Computed values

When thermal ALD of Ir on Ir(111) from Ir(hfac)(CO)2, then O2, then CH3OH (doses: 10 Pa for 2 s then 100 Pa for 10 s then 100 Pa for 10 s, with 5 s purges, hfac: hexafluoroacetylacetonate) is calculated with a mean-field microkinetic model on optB88-vdW//rev-vdW-DF2 (worse than guessing on published processes) (remark: this model missed its lab check; the model has no sink for the precursor's carbon, so any that stays limits growth), the minimum ALD-window substrate temperature (50–400 °C scanned) is 250 °C.